Calculated properties

TiPt8 [I4/mmm], Lu substituting for Pt (next to 10 Pt and 2 Ti), 1 in 24
functional: PBEsol
remark: doubtful
substitution energy E_sub: -2.39 eV